Computed values

compound & symmetry & theory & formation energy [eV per atom] \\
\hline
GaAl$_{3}$N$_{3}$P & Amm2 & r2SCAN & -0.97 \\